With DFT-PBEsol, we obtain for the band of the bend of OH bonded to Si (mixed with the Si-O stretch of OH bonded to Si; motion of the slab's own bonds; the higher in wavenumber of 2 such; one mode per cell) at the reacting site after the step Mg-O-H* + HfCl4 → Mg-O-HfCl3* + HCl (earlier: MgCp2 binds at O-H and loses Cp as CpH, then H2O replaces the grafted group's Cp with OH, releasing CpH) on low-cristobalite SiO2(101) (single-silanol coverage: 4.9 nm⁻²) (cell area 1.6 nm²) (remark: not checked against measurements; the product may have lower forms) an infrared intensity (per cell, field normal to the surface) of 15 km/mol.